{"compound": "ferroelectric o-phase (Pca21) Hf0.5Zr0.5O2 (111) layer between two grounded Ru (0001) contacts", "system": "6 cation planes thick, ordered alloy, hcp Ru strained to fit the film, abrupt single-domain model, polarization counted from cubic fluorite, with 1/2 O added and 1/2 H added for each outermost cation at its top interface, polarized away from the top interface, planes counted from the interface that the polarization points away from", "method": "r2SCAN+rVV10", "remark": "not checked against measurements", "density of states at the Fermi level in cation plane 1 [per eV per cation]": 0.014, "density of states at the Fermi level in cation plane 2 [per eV per cation]": 0.00069, "density of states at the Fermi level in cation plane 3 [per eV per cation]": 5.9e-05, "density of states at the Fermi level in cation plane 4 [per eV per cation]": 0.00030, "density of states at the Fermi level in cation plane 5 [per eV per cation]": 0.0057, "density of states at the Fermi level in cation plane 6 [per eV per cation]": 0.12}